DFT results

crystal  case  theory  remark  quadrupole coupling C_Q of ¹⁷O [MHz]
a-InGaZnO4 (cooling rate 270 K/ps)  O atom (bonded to 1 In and 2 Zn at 1.91 to 2.03 Å), defect-free, quenched sample 3  HSE06 on r2SCAN geometries  such values missed their lab check; a learned potential made the glass  4.90